Simulation summary

Q: What does r²SCAN give for Cl trapped at a vacancy of N in TaN in P-6m2 (remark: not checked against measurements; the small cell strains the interstitial, raising its energy)?
A: The log10 of the vacancy concentration per host atom required to trap 50% of the Cl at 100 °C is -115.1, the log10 of the vacancy concentration per host atom required to trap 50% of the Cl at 400 °C is -63.6 and the log10 of the vacancy concentration per host atom required to trap 50% of the Cl at 800 °C is -39.7.

Task: estimate the r²SCAN result for Cl bound to the N vacancy in Nb4N3 in I4/mmm (energetically most favorable N site) (remark: not checked against measurements; includes the vacancy's move to another kind of site).
Answer: log10 of the vacancy concentration per host atom required to trap 50% of the Cl at 100 °C -11.7, log10 of the vacancy concentration per host atom required to trap 50% of the Cl at 400 °C -6.7 and log10 of the vacancy concentration per host atom required to trap 50% of the Cl at 800 °C -4.4